Within DFT-r2SCAN, tetragonal SnNa2P4O12 [No. 85] is found to have a r2SCAN-calculated ε_inf of 2.86.

Ag2S [Cmcm] was studied in DFT-r2SCAN, where its r2SCAN-calculated ε_inf equals 9.06.